Computed values

orthorhombic Zr$_3$Co$_4$Ge$_4$ in Immm, -2.4% equibiaxial strain in (001), other strain components zero | HSE | average DOS within approximately ±0.4 eV of the Fermi level 0.374 states/eV per atom | strain energy 23.93 meV atom⁻¹ | average in-plane stress (σ$_{xx}$ + σ$_{yy}$)/2 (tensile > 0) -11.63 GPa
rhombohedral RaBaSe$_2$ in R$\bar{3}$m | SOGGA | calculated lowest direct bandgap 2.006 eV
orthorhombic CoNiGaHg in Pmmm | r2SCAN+rVV10 (remark: doubtful: it includes the strain energy of another functional's geometry) | ΔE$_{mix}$ vs. P4/mmm CoNiGa$_2$ and P4/mmm CoNiHg$_2$ 150.0 meV atom⁻¹
cubic LiMgHgSb in F$\bar{4}$3m | GGA-PBEsol | K$_0$ 45 GPa
monoclinic YInGaAlAs$_4$ in Pm | BLYP | calculated lowest direct bandgap 0.598 eV
Sc6As2PSe3 in C2/m, -1.2% uniaxial strain along [100] | LDA | average DOS within approximately ±0.4 eV of the Fermi level 0.379 states/eV per atom | strain energy 1.391 meV atom⁻¹ | applied uniaxial stress (σ > 0 for tension) -1.947 GPa
triclinic AsTeS$_2$ in P1 | r2SCAN+D3(BJ) | K$_0$ 8 GPa
tetragonal Ta$_3$AuZn$_2$ in P4/mmm | HSE | volume 16.4 Å³ per atom
AlGaAs2O8 in I-4m2 | PBEsol+D3 | calculated bandgap energy 1.75 eV
orthorhombic Cu$_2$SiS$_3$ in Cmc2$_1$, uniaxially strained by +2% along [100] | r2SCAN+rVV10 | volume 17.4 Å³ per atom
In5P2As2Sb in Imm2 | PET-OMAD-S (machine-learned potential) | E$_f$ -0.16 eV per atom
Pt2NiIn in P4/mmm | r2SCAN+SOC | average DOS within approximately ±0.2 eV of the Fermi level 0.582 states/eV per atom | maximum local spin moment 0.663 Bohr magnetons | maximum absolute local orbital moment 0.026 Bohr magnetons